amorphous MoO₃, OH coverage 4.1 nm⁻² (native MoOx model), reaction Ru(tmm)(CO)3 → Ru(tmm)(CO)2* + CO (Ru(tmm)(CO)3 = tricarbonyl(trimethylenemethane)ruthenium) at a full inhibitor layer of 3-hexyne (bound by hexyne + H* → C6H11*; 2.7 per nm²), A = 1.46 nm², P = 10 Pa by transition-state theory on rev-vdW-DF2//r2SCAN+rVV10 (remark: not checked against measurements; an unconfirmed saddle; one patch of a glass that a learned potential made; with estimated vibrations) => log10(r_net / s⁻¹) per site at 250 °C, competing reactions neglected -15.2, log10(r_net / s⁻¹) per site at 350 °C, competing reactions neglected -12.7
a-Ta₂O₅ (4.7 OH/nm²), reaction [C2H5O]* + MoCl5 → Cl* + [C2H5O]MoCl4 at a full inhibitor layer of ethanol (bound by EtOH + OH* → C2H5O* + H2O; 4.7 per nm²), A = 1.27 nm², P = 10 Pa by transition-state theory on r2SCAN+rVV10 (remark: not checked against measurements; in the adsorbed product the ligand only bridges to the surface; one patch of a glass that a learned potential made; the slab has a lower form; with estimated vibrations) => log10 of the product desorption prefactor in s⁻¹ (400 °C) 18.9
bare TiSi₂ (C54) (001), tetrakis(dimethylamido)hafnium adsorbed on a full inhibitor layer of acetic acid (bound by AcOH → C2H3O2* + H*; 3.2 per nm²), less one molecule per cell,, slab cell with a surface area of 1.57 nm² by optB88-vdW//r2SCAN+rVV10 (remark: not checked against measurements; the slab has a lower form) => molecular adsorption energy (negative if bound) -2.25 eV
bare W(110), reaction [C4H10O3Si]H* + HfCp(NMe2)3 → [C4H10O3Si]Hf(C5H5)(NMe2)2* + HNMe2 (HfCp(NMe2)3 = (cyclopentadienyl)tris(dimethylamido)hafnium) at a full inhibitor layer of butyltrihydroxysilane (bound by Si(nBu)(OH)3 → SiC4H11O3* + ½ H2; 5.4 per nm²), less one molecule per cell,, 1.48 nm² cell by optB88-vdW//r2SCAN+rVV10 (remark: not checked against measurements; a product has no bond to the surface, and might desorb; the reference layer relaxed to a lower form) => reaction energy with the products still adsorbed, referenced to the separated reactants -0.07 eV